Computed values

HCO adsorbed on Rh(111) with a precoverage of 4.0 CHC nm⁻², surface cell area 1.01 nm² by optB88-vdW//rev-vdW-DF2 (remark: the same calculation in rev-vdW-DF2 missed its lab check on clean surfaces; the surface itself rearranges; the layer rearranges into a lower form than its reference) → reaction energy to form it from the gases CH₄, H₂O and H₂ 1.22 eV
gas-phase dissociative electron attachment e⁻ + Ru(allyl)2(CO) → Ru(allyl)(CO) + allyl⁻ by PBE0-D3(BJ)//ωB97X-D3(BJ) (remark: not checked against measurements) → thermodynamic threshold energy at 0 K 2.38 eV
Ge(100)-(2×1) surface made up of H–Ge–Ge–OH dimers with all OH groups on one side of the row, band of the antisymmetric Hf-N stretch of N bonded to two C and Hf (mixed with the rock of CH3 bonded to N; one mode per cell) at the reacting site after the step O-H* + Hf(NMe2)4 → O-Hf(NMe2)3* + HNMe2, cell area 1.3 nm² by r2SCAN+rVV10 (remark: the product may have lower forms) → band position (harmonic approximation) 544 cm⁻¹, harmonic band position after H → D exchange 483 cm⁻¹
prereaction complex for SiCl₃(CH₂CH₂CH₃)(g) + Si(OSiH₃)₃(g) → SiCl₂(CH₂CH₂CH₃)(g) + SiCl(OSiH₃)₃(g), doublet; second reactant: a molecular model of an E′ centre, which is a threefold Si with an unpaired electron; surface modeled: silica by PBE0-D3(BJ)//ωB97X-D3(BJ) (remark: not checked against measurements) → enthalpy relative to the separated reactants at 298 K -26.6 kJ/mol
anatase TiO₂ supercell of 8 formula units with 1 Nd substituting for Ti and 1 F for O, stress-free, lowest-energy arrangement identified by PBEsol (remark: the same calculation in r2SCAN+rVV10 missed its lab check; the rutile cell is partly reconstructed; these methods wrongly put other TiO2 phases below rutile) → relative phase energy E − E(rutile) -74.8 meV per formula unit
a free-standing (111) film of 3 cation layers cut from polar orthorhombic (Pca21) HfO2, polar axis c, bare by r2SCAN+rVV10 (remark: not checked against measurements; the k-mesh can miss a band edge) → ionization potential of the positively poled surface 6.06 eV, ionization potential (IP) of the negative polar face 7.25 eV, electron affinity (positive polarization face) 2.22 eV, depth of the conduction band minimum below the vacuum level of the negative polar face 3.41 eV, calculated E_gap (counting any surface states) 3.84 eV
the reaction SiF2N(CH3)2* → SiFN(CH3)2* + F* on Si-terminated tetragonal WSi2(112) by harmonic transition-state theory on optB88-vdW//rev-vdW-DF2 (remark: the same calculation in rev-vdW-DF2 missed its lab check on barriers) → log10(k_f/s⁻¹) at 200 °C 5.5, log10(k_f/s⁻¹) at 300 °C 6.8, log10(k_f/s⁻¹) at 400 °C 7.7
TiN(001)/m-ZrO₂(010)/TiN(001) stack with 5.5 extra O atoms per nm², N atom (bonded to 1 C at 1.34 Å and 4 Ti at 2.06 to 2.20 Å; bonded to the added C; in the electrode's outer plane) at C on O's site (0.8 Å outside the electrode's outer plane) in a stack by PBEsol ΔSCF on r2SCAN geometries (remark: atoms' shifts narrowly missed their lab check; one small model of the interface; includes a wider rearrangement of the stack; atoms move off their sites) → N 1s XPS peak position in binding energy (E_F = 0, calibrated to one measured peak) 397.73 eV, N 1s XPS chemical shift from the mean line of the electrode interior in the defect-free stack 0.33 eV, initial-state N 1s CLS vs. the mean electrode-interior line without the defect 0.13 eV, contribution of final-state effects to the nitrogen 1s XPS shift from the mean peak position inside the electrode of the defect-free system 0.20 eV
4H-SiC [#186], interstitial Co (Coᵢ) diffusion, path: the lowest for long-range travel within one plane, charge +1 by HSE06 (remark: the supercell may bias an open shell's anisotropy; not checked against measurements) → ΔP_min, lowest principal value of the transition-state elastic dipole tensor less the orientational average of the ground-state one (P > 0 for expansion) -0.6 eV, second-largest eigenvalue of the migration dipole tensor P_sad − ⟨P_gs⟩, ground state averaged over its orientations, positive sign for dilation 9.1 eV, maximum eigenvalue of the elastic dipole difference P_saddle − ⟨P_gs⟩, with ⟨ ⟩ the average over orientations (positive = expansive) 17.8 eV
the gas-phase dissociative electron attachment e⁻ + W(CO)2(NH3) → W(CO)2⁻ + NH3 by ωB97M-V//ωB97X-D3(BJ) (remark: not checked against measurements; spin-contaminated) → thermodynamic threshold energy at 0 K -0.07 eV
bare Ru(0001), reaction Me* → CH2* + H* (ligand's decomposition on a metal; following CH4 → Me* + H), 1.01 nm² cell by r2SCAN+rVV10 → net charge of the reacting C atom from Bader analysis of the transition state -0.46 e, net charge of the reacting H atom from Bader analysis of the transition state -0.05 e
pair of neutral Si and Co atoms in vacuum, lowest electronic state found, relative to the separated-atom limit by scalar-relativistic MP2 (remark: not checked against measurements; far from CCSD(T), as second order isn't enough) → pair potential V(r) at r = 1.1 Å 28.10 eV, pair potential V(r) at r = 1.2 Å 15.61 eV, pair potential V(r) at r = 1.3 Å 7.697 eV, pair potential V(r) at r = 1.4 Å 2.511 eV, pair potential V(r) at r = 1.5 Å -0.924 eV, pair potential V(r) at r = 1.6 Å -3.142 eV
a 5-atom Pd cluster on bare AlN(10-10), lowest form found, unreacted with the surface by rev-vdW-DF2 (remark: the same calculation in r2SCAN+rVV10 missed its lab check; a larger cell may hold a lower, longer shape) → per-atom dissociation energy of the supported cluster into isolated adatoms 0.44 eV, ΔE for detaching one adatom to infinite separation on the surface 0.92 eV, formation energy per metal atom (reference: bulk metal) 0.74 eV, mean adsorption energy per atom relative to free atoms (positive = exothermic) 3.28 eV, ΔE of fission into supported clusters of size 3 and 2 1.24 eV
rutile TiO2, (101) film strained 50% of the way to the lattice of RhO2, space group P21/c, the ideal rutile cell's axes by PBEsol on r2SCAN+rVV10 geometries (remark: this method missed its lab check) → a-axis high-frequency permittivity ε_∞ 7.50, optical dielectric constant along the b axis 7.39, high-frequency dielectric constant along c 8.81
aqueous ligand substitution [TeO(HO₂)(OH)₄]⁻ + H₂O₂ → [TeO(HO₂)₂(OH)₃]⁻ + H₂O, ligand, in any protonation state: peroxide by LC-ωPBE-D3(BJ)/SMD//B3LYP-D4 with no outer waters (remark: not checked against measurements, and ωB97M-V/SMD's mean absolute error on binding constants is 8.1 log units) → base-10 logarithm of the equilibrium constant at 25 °C -0.9
Si0.5Ge0.5(100)-(2×1), with one H on each dimer atom, band of the Si-H stretch of SiH bonded to three Ge (mixed with the Si-H stretch of SiH bonded to two Ge and Si; one mode per cell), 1.2 nm² cell by PBEsol (remark: one random arrangement of the alloy) → mean length of the bonds involved in the stretch 1.506 Å